Relaxed structures from a DFT study of SiHI2 adsorbed on Si-terminated CoSi2(111) precovered with 5.4 Co per nm²

They can include metastable forms and reference structures, such as a clean host or a free molecule. Learned potentials proposed many of the starting structures, and made any amorphous part.

A slab (Co42HI2Si73), relaxed in rev-vdW-DF2 with the first 54 atoms held:
118
Lattice="11.3475 0 0 -5.6737 9.8272 0 0 0 27.5" pbc="T T F"
Si 0 2.184 6
Si 3.783 2.184 6
Si 7.565 2.184 6
Si -1.891 5.46 6
Si 1.891 5.46 6
Si 5.674 5.46 6
Si -3.782 8.735 6
Si 0 8.735 6
Si 3.783 8.735 6
Co 1.891 1.092 6.772
Co 5.674 1.092 6.772
Co 9.456 1.092 6.772
Co 0 4.368 6.772
Co 3.783 4.368 6.772
Co 7.565 4.368 6.772
Co -1.891 7.643 6.772
Co 1.891 7.643 6.772
Co 5.674 7.643 6.772
Si 0 0 7.544
Si 3.783 0 7.544
Si 7.565 0 7.544
Si -1.891 3.276 7.544
Si 1.891 3.276 7.544
Si 5.674 3.276 7.544
Si -3.783 6.552 7.544
Si 0 6.552 7.544
Si 3.783 6.552 7.544
Si 1.891 1.092 9.088
Si 5.674 1.092 9.088
Si 9.456 1.092 9.088
Si 0 4.368 9.088
Si 3.783 4.368 9.088
Si 7.565 4.368 9.088
Si -1.891 7.643 9.088
Si 1.891 7.643 9.088
Si 5.674 7.643 9.088
Co 0 0 9.861
Co 3.783 0 9.861
Co 7.565 0 9.861
Co -1.891 3.276 9.861
Co 1.891 3.276 9.861
Co 5.674 3.276 9.861
Co -3.783 6.552 9.861
Co 0 6.552 9.861
Co 3.783 6.552 9.861
Si 0 2.184 10.633
Si 3.783 2.184 10.633
Si 7.565 2.184 10.633
Si -1.891 5.46 10.633
Si 1.891 5.46 10.633
Si 5.674 5.46 10.633
Si -3.782 8.735 10.633
Si 0 8.735 10.633
Si 3.783 8.735 10.633
Si -1.867 3.262 12.191
Si 1.915 3.255 12.174
Si 5.699 3.263 12.19
Si -3.758 6.538 12.19
Si 0.017 6.532 12.181
Si 3.813 6.536 12.179
Si -5.641 9.817 12.171
Si -1.871 9.814 12.175
Si 1.918 9.819 12.18
Co 1.913 5.432 12.929
Co 0.011 8.728 12.927
Co 3.822 8.734 12.931
Co 0.028 2.167 12.957
Co 3.797 2.165 12.955
Co 7.588 2.173 12.961
Co -1.871 5.447 12.959
Co 5.698 5.448 12.961
Co -3.76 8.731 12.956
Si 5.703 1.083 13.744
Si 0.011 4.361 13.748
Si 3.81 4.363 13.744
Si 7.584 4.357 13.734
Si -1.871 7.626 13.748
Si 1.908 7.631 13.687
Si 1.906 1.079 13.771
Si 9.466 1.088 13.753
Si 5.694 7.623 13.752
Si 0.052 2.149 15.191
Si 3.759 2.149 15.183
Si 1.918 5.462 15.183
Si 0.038 8.718 15.184
Si 3.774 8.702 15.168
Si -3.768 8.759 15.191
Si 7.588 2.147 15.271
Si -1.845 5.459 15.268
Si 5.677 5.457 15.273
Co 7.589 4.351 16.048
Co 1.907 7.625 15.996
Co 5.689 1.046 16.062
Co 9.487 1.045 16.082
Co 1.898 1.071 16.142
Co 0.058 4.36 16.072
Co 3.775 4.364 16.064
Co 5.671 7.65 16.082
Co -1.844 7.655 16.072
Si 7.586 0.047 16.786
Si 5.744 3.294 16.793
Si 9.431 3.299 16.777
Si -0.057 6.492 16.821
Si 3.857 6.508 16.792
Si 7.593 6.479 16.78
Si 1.914 3.288 17.122
Si -1.843 9.797 17.128
Si -5.661 9.807 17.197
Co -0.052 2.216 17.394
Co 3.873 2.206 17.369
Co -3.756 8.638 17.392
Co 1.905 5.562 17.531
Co 0.126 8.654 17.536
Co 3.749 8.692 17.496
Si 1.954 7.651 18.452
H 3.296 8.432 19.055
I 2.174 5.482 20.093
I 0.163 8.957 20.088

A slab (Co42HI2Si73), relaxed in rev-vdW-DF2 with the first 54 atoms held:
118
Lattice="11.3475 0 0 -5.6737 9.8272 0 0 0 27.5" pbc="T T F"
Si 0 2.184 6
Si 3.783 2.184 6
Si 7.565 2.184 6
Si -1.891 5.46 6
Si 1.891 5.46 6
Si 5.674 5.46 6
Si -3.782 8.735 6
Si 0 8.735 6
Si 3.783 8.735 6
Co 1.891 1.092 6.772
Co 5.674 1.092 6.772
Co 9.456 1.092 6.772
Co 0 4.368 6.772
Co 3.783 4.368 6.772
Co 7.565 4.368 6.772
Co -1.891 7.643 6.772
Co 1.891 7.643 6.772
Co 5.674 7.643 6.772
Si 0 0 7.544
Si 3.783 0 7.544
Si 7.565 0 7.544
Si -1.891 3.276 7.544
Si 1.891 3.276 7.544
Si 5.674 3.276 7.544
Si -3.783 6.552 7.544
Si 0 6.552 7.544
Si 3.783 6.552 7.544
Si 1.891 1.092 9.088
Si 5.674 1.092 9.088
Si 9.456 1.092 9.088
Si 0 4.368 9.088
Si 3.783 4.368 9.088
Si 7.565 4.368 9.088
Si -1.891 7.643 9.088
Si 1.891 7.643 9.088
Si 5.674 7.643 9.088
Co 0 0 9.861
Co 3.783 0 9.861
Co 7.565 0 9.861
Co -1.891 3.276 9.861
Co 1.891 3.276 9.861
Co 5.674 3.276 9.861
Co -3.783 6.552 9.861
Co 0 6.552 9.861
Co 3.783 6.552 9.861
Si 0 2.184 10.633
Si 3.783 2.184 10.633
Si 7.565 2.184 10.633
Si -1.891 5.46 10.633
Si 1.891 5.46 10.633
Si 5.674 5.46 10.633
Si -3.782 8.735 10.633
Si 0 8.735 10.633
Si 3.783 8.735 10.633
Si -1.873 3.262 12.192
Si 1.913 3.251 12.176
Si 5.704 3.265 12.19
Si -3.76 6.529 12.192
Si 0.018 6.534 12.179
Si 3.813 6.534 12.181
Si -5.644 9.816 12.178
Si -1.877 9.817 12.176
Si 1.916 9.821 12.179
Co 0.016 2.171 12.948
Co 3.805 2.173 12.947
Co 1.914 5.43 12.928
Co -3.764 8.717 12.948
Co 0.01 8.731 12.928
Co 3.817 8.731 12.931
Co 7.586 2.17 12.965
Co -1.87 5.446 12.961
Co 5.694 5.447 12.966
Si 1.906 1.077 13.721
Si -1.877 7.624 13.749
Si 1.909 7.633 13.685
Si 5.698 1.091 13.756
Si 9.468 1.091 13.761
Si 0.007 4.356 13.751
Si 3.815 4.355 13.757
Si 7.582 4.356 13.768
Si 5.698 7.622 13.76
Si 0.025 2.172 15.21
Si 3.784 2.16 15.193
Si 1.918 5.477 15.155
Si -3.759 8.724 15.208
Si 0.048 8.711 15.156
Si 3.777 8.705 15.159
Si 7.588 2.163 15.288
Si -1.86 5.449 15.281
Si 5.693 5.447 15.291
Co 1.895 1.068 16.039
Co 1.909 7.628 15.977
Co 5.688 1.082 16.084
Co 9.495 1.074 16.094
Co 0.034 4.348 16.076
Co 3.802 4.346 16.086
Co 7.591 4.352 16.093
Co -1.867 7.636 16.071
Co 5.699 7.642 16.092
Si -1.891 3.276 16.798
Si 5.728 3.284 16.842
Si 7.587 6.508 16.8
Si 7.582 0.074 16.86
Si -0.064 6.489 16.88
Si 3.876 6.493 16.858
Si 1.921 3.321 16.959
Si -1.814 9.787 16.953
Si 5.635 9.773 17.044
Co 1.908 5.527 17.385
Co 0.089 8.677 17.387
Co 3.722 8.676 17.385
Co 3.786 2.154 17.511
Co -3.751 8.769 17.549
Co 0.073 2.143 17.558
Si 1.946 1.096 18.462
H 3.285 1.88 19.074
I 0.156 2.429 20.112
I -3.515 8.757 20.117
